First-principles data

formula; space group; functional; result
Zn2NbTi5; I4/mmm; DFT (r2SCAN); "mean Bader effective charge QB of Ti 0.75 e; mean Bader effective charge QB of Nb -1.37 e; mean Bader effective charge QB of Zn -1.18 e"
Cu5NiLa2; Cmcm; DFT (r2SCAN); "mean Bader effective charge QB of La 1.42 e; mean Bader effective charge QB of Ni -0.85 e; mean Bader effective charge QB of Cu -0.40 e"
Ru4MoV5; P4/mmm; DFT (r2SCAN); "mean Bader effective charge QB of V 1.03 e; mean Bader effective charge QB of Mo -0.57 e; mean Bader effective charge QB of Ru -1.14 e"
Na6GeI8; Fm-3m; r2SCAN+rVV10; "mean Bader effective charge QB of Na 0.87 e; mean Bader effective charge QB of Ge 0.78 e; mean Bader effective charge QB of I -0.75 e"
FeCdK2Cl6; P-1; r2SCAN+U+rVV10; "mean Bader effective charge QB of K 0.88 e; mean Bader effective charge QB of Cd 1.24 e; mean Bader effective charge QB of Fe 1.38 e; mean Bader effective charge QB of Cl -0.73 e"
TlRuTeO6; P312; DFT (r2SCAN); "mean Bader effective charge QB of Tl 0.91 e; mean Bader effective charge QB of Ru 2.11 e; mean Bader effective charge QB of Te 3.33 e; mean Bader effective charge QB of O -1.06 e"
Ga4Pd3RhLa2; P-4m2; DFT (r2SCAN); "mean Bader effective charge QB of La 1.60 e; mean Bader effective charge QB of Rh -0.82 e; mean Bader effective charge QB of Pd -1.00 e; mean Bader effective charge QB of Ga 0.15 e"
Y3GeC; Pnma; DFT (r2SCAN); "mean Bader effective charge QB of Y 1.61 e; mean Bader effective charge QB of Ge -2.42 e; mean Bader effective charge QB of C -2.40 e"
Sc3Cu2Au; P-3m1; DFT (r2SCAN); "mean Bader effective charge QB of Sc 1.56 e; mean Bader effective charge QB of Cu -1.31 e; mean Bader effective charge QB of Au -2.06 e"
Hf4BiSbAs2; P-6m2; DFT (r2SCAN); "mean Bader effective charge QB of Hf 1.57 e; mean Bader effective charge QB of Bi -1.24 e; mean Bader effective charge QB of Sb -1.35 e; mean Bader effective charge QB of As -1.85 e"
La3Ta2N5S2; I4/mmm; DFT (r2SCAN); "mean Bader effective charge QB of La 1.96 e; mean Bader effective charge QB of Ta 2.59 e; mean Bader effective charge QB of N -1.70 e; mean Bader effective charge QB of S -1.30 e"
Sc2Ni4Al3; Cmce; DFT (r2SCAN); "mean Bader effective charge QB of Sc 1.57 e; mean Bader effective charge QB of Ni -1.89 e; mean Bader effective charge QB of Al 1.47 e"
Ba6Rh2PdAg; R3; DFT (r2SCAN); "mean Bader effective charge QB of Ba 1.03 e; mean Bader effective charge QB of Rh -1.74 e; mean Bader effective charge QB of Pd -1.50 e; mean Bader effective charge QB of Ag -1.21 e"
Ti2CaN3; Immm; DFT (r2SCAN); "mean Bader effective charge QB of Ca 1.46 e; mean Bader effective charge QB of Ti 1.89 e; mean Bader effective charge QB of N -1.75 e"
Co6MoTa; Pmm2; DFT (r2SCAN); "mean Bader effective charge QB of Ta 1.19 e; mean Bader effective charge QB of Mo 0.58 e; mean Bader effective charge QB of Co -0.29 e"
beta-TiLi2O3; C2/c; DFT (r2SCAN); "mean Bader effective charge QB of Li 0.90 e; mean Bader effective charge QB of Ti 2.30 e; mean Bader effective charge QB of O -1.37 e"
Pu2RbSbS8; Cm; r2SCAN+rVV10; "mean Bader effective charge QB of Rb 0.82 e; mean Bader effective charge QB of Pu 1.94 e; mean Bader effective charge QB of Sb 1.26 e; mean Bader effective charge QB of S -0.75 e"
AlZnPt2; P4/mmm; DFT (r2SCAN); "mean Bader effective charge QB of Pt -1.42 e; mean Bader effective charge QB of Zn 0.61 e; mean Bader effective charge QB of Al 2.23 e"
FeVNb; Amm2; DFT (r2SCAN); "mean Bader effective charge QB of Nb 0.60 e; mean Bader effective charge QB of V 0.19 e; mean Bader effective charge QB of Fe -0.79 e"
NbTa4GeB2; I4/mcm; DFT (r2SCAN); "mean Bader effective charge QB of Ta 0.94 e; mean Bader effective charge QB of Nb 0.63 e; mean Bader effective charge QB of Ge -1.52 e; mean Bader effective charge QB of B -1.44 e"
KFrTe; Pnma; r2SCAN+rVV10; "mean Bader effective charge QB of Fr 0.72 e; mean Bader effective charge QB of K 0.77 e; mean Bader effective charge QB of Te -1.49 e"
Rh2Ca3Si2; Pbcm; DFT (r2SCAN); "mean Bader effective charge QB of Ca 1.34 e; mean Bader effective charge QB of Rh -1.39 e; mean Bader effective charge QB of Si -0.63 e"
AuPdRhPu; Pmmm; DFT (r2SCAN); "mean Bader effective charge QB of Pu 1.41 e; mean Bader effective charge QB of Rh -0.46 e; mean Bader effective charge QB of Pd -0.37 e; mean Bader effective charge QB of Au -0.58 e"
CoMn4V3; P4/mmm; DFT (r2SCAN); "mean Bader effective charge QB of V 0.62 e; mean Bader effective charge QB of Mn -0.33 e; mean Bader effective charge QB of Co -0.53 e"
In2AuNb; P4/mmm; DFT (r2SCAN); "mean Bader effective charge QB of Nb 0.80 e; mean Bader effective charge QB of Au -1.07 e; mean Bader effective charge QB of In 0.14 e"
InIrCoTi; F-43m; DFT (r2SCAN); "mean Bader effective charge QB of Ti 1.49 e; mean Bader effective charge QB of Co -0.22 e; mean Bader effective charge QB of Ir -1.72 e; mean Bader effective charge QB of In 0.45 e"
V3TiGaSe8; R3m; DFT (r2SCAN); "mean Bader effective charge QB of Ga 1.08 e; mean Bader effective charge QB of Ti 1.67 e; mean Bader effective charge QB of V 1.38 e; mean Bader effective charge QB of Se -0.86 e"
Zn2Ag3Mg; Cmmm; DFT (r2SCAN); "mean Bader effective charge QB of Mg 1.57 e; mean Bader effective charge QB of Ag -0.67 e; mean Bader effective charge QB of Zn 0.21 e"
V3Sb2; C2/m; DFT (r2SCAN); "mean Bader effective charge QB of V 0.62 e; mean Bader effective charge QB of Sb -0.92 e"
Ni2DySi2; I4/mmm; DFT (r2SCAN); "mean Bader effective charge QB of Dy 1.63 e; mean Bader effective charge QB of Ni -0.60 e; mean Bader effective charge QB of Si -0.21 e"
Mn2BiSrO6; Cm; r2SCAN+U; "mean Bader effective charge QB of Sr 1.63 e; mean Bader effective charge QB of Bi 1.94 e; mean Bader effective charge QB of Mn 1.91 e; mean Bader effective charge QB of O -1.23 e"
OsSbS; P2_1/c; DFT (r2SCAN); "mean Bader effective charge QB of Os 0.05 e; mean Bader effective charge QB of Sb 0.56 e; mean Bader effective charge QB of S -0.61 e"